Within r2SCAN meta-GGA, InSbO4 (#14) is found to have a square root of the per-axis mean-square displacement (MSD) of In at 298 K of 0.065 angstrom, a square root of the per-axis mean-square displacement (MSD) of Sb at 298 K of 0.052 angstrom and a square root of the per-axis mean-square displacement (MSD) of O at 298 K of 0.077 angstrom. Within r2SCAN meta-GGA, strontium palladium titanium oxide (Sr4PdTi3O12) (#2) (remark: without LO-TO splitting) is found to have a highest-frequency Γ mode without LO–TO splitting of 823 cm-1. BiGeTe3 (#162) was studied in r²SCAN+rVV10 and r²SCAN, where its average electronic dielectric constant equals 14.77. Within r2SCAN meta-GGA, HfRhIrZn (F-43m) is found to have a highest phonon energy ħω_max of 26 meV. Within r²SCAN+SOC, p-type carriers in 1:2 ordered perovskite Ba3MgTa2O9 is found to have an absolute Seebeck coefficient S(T = 900 K) at doping level N = 1e+18 cm⁻³ of 842 μV/K, an absolute Seebeck coefficient S(T = 900 K) at doping level N = 1e+19 cm⁻³ of 644 μV/K, an absolute Seebeck coefficient S(T = 900 K) at doping level N = 1e+20 cm⁻³ of 445 μV/K and an absolute Seebeck coefficient S(T = 900 K) at doping level N = 1e+21 cm⁻³ of 247 μV/K. Within r2SCAN meta-GGA, gadolinium copper oxide (GdCuO3) (#167) is found to have an average vibrational frequency of the gadolinium atoms of 114 cm-1, an average vibrational frequency of the copper atoms of 281 cm-1 and an average vibrational frequency of the oxygen atoms of 392 cm-1. TmBi2O4Cl (#123) (for T = 300 K) was studied in r2SCAN meta-GGA, where its median heat-carrier speed in the least thermally conductive direction equals 1.3 km/s and its median relaxation time τ of the heat carriers in the most thermally resistive direction equals 24 ps. alpha-BaZr(PO4)2 was studied in r2SCAN meta-GGA, where its mean energy of the longitudinal polar phonons equals 47 meV. Within r²SCAN+rVV10, SrAgSbSe3 (#11) (remark: without LO-TO splitting) is found to have a highest-frequency Γ mode without LO–TO splitting of 176 cm-1. Within r²SCAN+U and HSE06, zinc manganese oxide (ZnMnO2) (#122) is found to have a maximum longitudinal piezoelectric modulus e of 0.85 C/m2, a piezoelectric coefficient d33 maximized over crystal orientation of 8.4 pC/N, a largest shear component of the piezoelectric strain tensor of 16.2 pC/N, a hydrostatic d coefficient magnitude of 0.0 pC/N, a maximum longitudinal piezoelectric voltage coefficient of 98.5 mV m/N and a maximum thickness-mode electromechanical coupling coefficient k_t² of 4.6 %. Holes in SrCa3Ti4O12 (Pm) was studied in r²SCAN+SOC, where its peak relaxation-time-normalized power factor at room temperature equals 22 ×10¹⁰ W/(m K² s), its peak relaxation-time-normalized power factor at 600 K equals 43 ×10¹⁰ W/(m K² s) and its peak relaxation-time-normalized power factor at 900 K equals 51 ×10¹⁰ W/(m K² s). Within r²SCAN+SOC, BeSiSb2 (#122) (remark: The undoped crystal's own electrons and holes change the coefficient by 10 μV/K or more up to 10¹⁸ per cm³ at 600 K and up to 10¹⁹ at 900 K, and the second set's often at heavier doping and lower temperature too. Those values hang on the gap, and on giving electrons and holes the same relaxation time. r2SCAN usually makes a gap too narrow. HSE06 gives these bands a gap of 0.73 eV) is found to have a ratio of a-axis electrical conductivity to relaxation time at room temperature without doping of 0.00034 ×10¹⁸ per Ω m s, a ratio of a-axis electrical conductivity to relaxation time at 600 K without doping of 0.069 ×10¹⁸ per Ω m s, a ratio of a-axis electrical conductivity to relaxation time at 900 K without doping of 0.53 ×10¹⁸ per Ω m s, an intrinsic c-axis conductivity per unit relaxation time (σc/τ) at room temperature of 0.00028 ×10¹⁸ per Ω m s, an intrinsic c-axis conductivity per unit relaxation time (σc/τ) at T = 600 K of 0.058 ×10¹⁸ per Ω m s and an intrinsic c-axis conductivity per unit relaxation time (σc/τ) at T = 900 K of 0.46 ×10¹⁸ per Ω m s. Sr5CaAl2O8F2 (Fmm2) was studied in r2SCAN meta-GGA, where its elastic stiffness constant C11 equals 173 GPa, its elastic stiffness constant C12 equals 70.0 GPa, its elastic stiffness constant C13 equals 51.6 GPa, its elastic stiffness constant C22 equals 213 GPa, its elastic stiffness constant C23 equals 62.6 GPa and its elastic stiffness constant C33 equals 180 GPa. Within r2SCAN meta-GGA, barium lanthanum zinc sulfide (BaLa2ZnS5) (#140) (remark: without LO-TO splitting) is found to have a highest-frequency Γ mode without LO–TO splitting of 372 cm-1. Within r²SCAN+rVV10, As2SeS2 (P21/c) (at 300 K) is found to have a median heat-carrier speed in the least thermally conductive direction of 1.1 km/s and a median relaxation time τ of the heat carriers in the most thermally resistive direction of 14 ps. MgCdSi2P4 (I-4) was studied in r2SCAN meta-GGA, where its Fröhlich coupling constant α for electrons equals 0.274, its electron-polaron binding energy Eb equals 13 meV, its electron polaron effective mass equals 0.41 m₀, its hole Fröhlich coupling constant equals 0.293, its stabilisation energy of the hole polaron equals 14 meV and its polaron mass for holes equals 0.45 m₀.